Computed values

When Bi (phase not stated) is measured, the mean surface energy is 0.501 J/m² (509 to 518 K). Calculations on a (101̄1)-oriented rhombohedral Bi surface in R3̄m (18.9 Å thick) with optB86b-vdW (remark: doubtful: it includes the strain energy of another functional's geometry) yield a surface energy per unit area of 0.5 J m⁻².
Calculations on the (11-20) surface of Pb4SnSeTe4 in R3m (9.1 Å film) with GGA-PBEsol yield a calculated E_gap of 0.7 eV.
With MACE-MPA-0+D3(BJ) (machine-learned potential), we obtain for a nanosheet of AgP₂SbSe₆ in C2 (number of layers: 1) a cleavage energy Ecl of 0.3 J m⁻².
Calculations on v_{Na} (q = 0) in K₄Na₂Al₂As₃P in P1 (supercell size: 24 atoms) with GGA-PBE yield a mean outward relaxation of the nearest neighbours around the defect of -0.077 Å and a largest displacement of a host atom of 0.300 Å.
Calculations on a (010)-oriented Ga₂Al₃NP₄ surface in Cm (7.4 Å thick) with GGA-PBEsol yield an IP of 5.6 eV.
Experiment gives MgCd3 (P63/mmc) a = 6.23, c = 5.04 Å (Ni3Sn type). Calculations on D019 MgCd₃ with GGA-PBEsol yield a cell length a of 6.152 Å, a unit-cell edge length c of 4.998 Å, a crystal density of 7.329 g/cm³, a mean nearest-neighbor separation of 3.065 Å and a separation of the closest pair of atoms of 3.065 Å.
Calculations on Cl_{O} (site 5 of 5) in Y₂GeSiO₇ in Cm (1/21 substitution) with GGA-PBE yield a total spin moment per cell of 1 μ_B and a maximum site-projected spin moment of 0.174 μ_B.
With SCAN, we obtain for Ti2NbVSi8 in C222 (remark: doubtful: it includes the strain energy of another functional's geometry) a ΔHf of -0.5 eV/atom.
With PET-OMat-S (machine-learned potential), we obtain for a (001)-oriented C49 TiSi₂ surface in Cmcm (10.6 Å thick) a surface energy per unit area of 1.6 J m⁻².
Calculations on ScAgCdAl in F4̄3m with GGA-PBEsol yield a mean density of states in a window of roughly ±0.2 eV centred on EF of 0.379 states/eV per atom and an average Fermi velocity of 6.383 10⁵ m/s.
With PBE+D3(BJ), we obtain for a sheet of InSbSe3 in R3m (1 layer) (remark: doubtful) an IP of 5.3 eV.
Calculations on Zn₃SeTe₂ in P3m1 with PET-MAD-S 1.6 (machine-learned potential) (remark: without LO-TO splitting) yield a highest Γ-point phonon frequency of 214 cm⁻¹.
Calculations on GeSi₃ in C2/m with DFT-LDA yield a calculated E_gap of 0.4 eV.
With RPBE, we obtain for Al₃InN₄ in P3m1 (remark: doubtful: it includes the strain energy of another functional's geometry) a ΔHf of -0.8 eV/atom.
Calculations on Si₂SnGe in Pmm2 with GFN1-xTB (tight binding) yield a volume per atom of 25 Å³ per atom.
Calculations on Al3In3Ga2P6As2 in P1 with r2SCAN meta-GGA yield a directionally averaged hole effective mass (harmonic mean) of 0.317 m0 and an alloy formation enthalpy from the Cm parent compounds In₃GaP₃As and Al₃GaP₃As of 3.840 meV per atom.